Within PBE+D3(BJ), a two-dimensional crystal of H4MgCdO4 [C2/m, #12] (1 layer) is found to have an effective mass of electrons of 0.53 m0.
Within PBE+D3(BJ), a two-dimensional crystal of In4Se3S [Pmn2_1, #31] (2 layers) is found to have an effective mass of electrons of 0.17 m0.
Within r2SCAN, LaYAl2O6 [R32, #155] is found to have an effective mass of electrons of 1.78 m0.
Within PBEsol, AlInPAs [Pm, #6] is found to have an effective mass of electrons of 0.10 m0.
Hf2TiSi3O12 [P2, #3] was studied in PBE, where its effective mass of electrons equals 2.58 m0.
InScGaAlO6 [R3] was studied in PBEsol, where its effective mass of electrons equals 0.34 m0.
ScAlB2N4 [Pm, #6] was studied in PBEsol, where its effective mass of electrons equals 0.88 m0.
Ba2SO5 [C2/m] was studied in PBEsol, where its effective mass of electrons equals 0.50 m0.
Within PBE, BaPb2Ti3O9 [P3m1, #156] is found to have an effective mass of electrons of 1.57 m0.
A two-dimensional crystal of Sn2S3Se [Cm, #8] (3 layers) was studied in r2SCAN+D3(BJ) (remark: doubtful), where its effective mass of electrons equals 0.38 m0.
A sheet of TlGeF3 [P21/m] (2 layers) was studied in rev-vdW-DF2, where its effective mass of electrons equals 0.85 m0.
Sc3GaBAlN6 [Cm, #8] was studied in PBEsol, where its effective mass of electrons equals 0.67 m0.
Within r2SCAN+rVV10, LiAgMgC2O6 [P1, #1] is found to have an effective mass of electrons of 0.85 m0.
Within LDA, H4CdZnO4 [P2/m, #10] is found to have an effective mass of electrons of 0.32 m0.
Within RPBE+D3, Si2Se3S [Cm, #8] is found to have an effective mass of electrons of 0.67 m0.
A two-dimensional crystal of SnPtS2Se2 [P2/m, #10] (2 layers) was studied in r2SCAN+rVV10, where its effective mass of electrons equals 0.54 m0.